First-principles data

- sodium lead manganese bromide Na<sub>2</sub>PbMnBr<sub>6</sub> (R3), neutral Na vacancy (site 1 of 2), supercell size: 30 atoms, reference: pure elements: PET-OMat-S (machine-learned potential) energy of formation 3.05 eV
- Y2Sc3AlN6 (C2), neutral Y vacancy (site 1 of 2), 48-atom cell, from the pure elements: optB86b-vdW (remark: doubtful: it includes the strain energy of another functional's geometry) energy of formation 8.48 eV